Q: What does r²SCAN give for HfZn<sub>3</sub> [Fm-3m, cubic]?
A: The shear elastic modulus is 35 GPa and the Young's modulus is 94 GPa.

Q: What does r²SCAN+U give for AlF<sub>15</sub>Mn<sub>4</sub> [C2/c, monoclinic]?
A: The shear elastic modulus is 28 GPa and the Young's modulus is 65 GPa.

Q: What does r²SCAN give for Al<sub>6</sub>CrN<sub>6</sub>Ti<sub>11</sub> [P31m, trigonal]?
A: The shear elastic modulus is 128 GPa and the Young's modulus is 305 GPa.

Q: What does r²SCAN give for IrLi<sub>4</sub>O<sub>4</sub> [I4/m, tetragonal]?
A: The shear elastic modulus is 27 GPa and the Young's modulus is 72 GPa.

Q: What does r²SCAN give for Ge<sub>4</sub>Zr<sub>5</sub> [P4<sub>1</sub>2<sub>1</sub>2, tetragonal]?
A: The shear elastic modulus is 78 GPa and the Young's modulus is 195 GPa.

Q: What does r²SCAN give for Co3H2 [P-31c]?
A: The shear elastic modulus is 126 GPa and the Young's modulus is 317 GPa.

Task: estimate the r²SCAN result for BaBi<sub>2</sub>Ti<sub>2</sub> [I4/mmm, tetragonal].
Answer: shear elastic modulus 22 GPa and Young's modulus 55 GPa

Task: estimate the r²SCAN result for Al<sub>2</sub>B<sub>28</sub>Mg [P1, triclinic].
Answer: shear elastic modulus 186 GPa and Young's modulus 423 GPa

Q: What does r²SCAN give for Cr5Po2Te6 [P-3m1]?
A: The shear elastic modulus is 22 GPa and the Young's modulus is 57 GPa.

Q: What does r²SCAN give for AsSc<sub>2</sub>Si [Cmcm, orthorhombic] (non-spin-polarized)?
A: The shear elastic modulus is 62.1 GPa and the Young's modulus is 153 GPa.

Q: What does r²SCAN give for Cr<sub>4</sub>ScSi<sub>4</sub>Tm [P4/mmm, tetragonal]?
A: The shear elastic modulus is 65 GPa and the Young's modulus is 161 GPa.

Q: What does r²SCAN+rVV10 give for AsMnNdTe [Pmmn, orthorhombic]?
A: The shear elastic modulus is 33 GPa and the Young's modulus is 83 GPa.

Task: estimate the r²SCAN+U result for BaCeCl5 [C2/c].
Answer: shear elastic modulus 14 GPa and Young's modulus 37 GPa

Q: What does r²SCAN+rVV10 give for CdFr<sub>2</sub>MgNd<sub>2</sub>Po<sub>6</sub> [P3m1, trigonal]?
A: The shear elastic modulus is 11 GPa and the Young's modulus is 29 GPa.

Q: What does r²SCAN give for Ga<sub>2</sub>MnNi<sub>2</sub>Zr [P-3m1, trigonal]?
A: The shear elastic modulus is 51 GPa and the Young's modulus is 133 GPa.

Task: estimate the r²SCAN result for BBe<sub>2</sub>Mo<sub>2</sub>N<sub>5</sub> [R3m, rhombohedral].
Answer: shear elastic modulus 215 GPa and Young's modulus 523 GPa

Task: estimate the r²SCAN+rVV10 result for V2O5 [Pnma].
Answer: shear elastic modulus 36 GPa and Young's modulus 88 GPa

Q: What does r²SCAN give for Co<sub>2</sub>LiRh<sub>4</sub>Sn<sub>3</sub>Ti<sub>2</sub> [P-3m1, trigonal]?
A: The shear elastic modulus is 76 GPa and the Young's modulus is 199 GPa.

Q: What does r²SCAN+rVV10 give for Nb<sub>2</sub>S<sub>4</sub>V [Pbcm, orthorhombic]?
A: The shear elastic modulus is 81 GPa and the Young's modulus is 194 GPa.

Q: What does r²SCAN+U give for AgCoO<sub>6</sub>Se<sub>2</sub> [R3, rhombohedral]?
A: The shear elastic modulus is 24 GPa and the Young's modulus is 59 GPa.

Q: What does r²SCAN give for K<sub>2</sub>Nb<sub>5</sub>O<sub>9</sub> [P4/mmm, tetragonal]?
A: The shear elastic modulus is 109 GPa and the Young's modulus is 277 GPa.

Task: estimate the r²SCAN result for Fe<sub>4</sub>HfSn<sub>2</sub>Ta [P4/mmm, tetragonal].
Answer: shear elastic modulus 89 GPa and Young's modulus 221 GPa

Q: What does r²SCAN give for MnTh2CN2 [Immm]?
A: The shear elastic modulus is 108 GPa and the Young's modulus is 271 GPa.

Q: What does r²SCAN+U give for O<sub>5</sub>VY<sub>2</sub> [P2<sub>1</sub>2<sub>1</sub>2<sub>1</sub>, orthorhombic]?
A: The shear elastic modulus is 67 GPa and the Young's modulus is 176 GPa.